compound; space group; functional; bulk modulus K [GPa]
Al₂GeO₅; No. 62; DFT-r2SCAN; 162
Ca₃HgO₄; No. 148; DFT-r2SCAN; 119